Simulation summary

CdMgO2 [P4/mmm, no. 123] by MACE-MPA-0 (machine-learned potential) -> average volume per atom 12 A^3/atom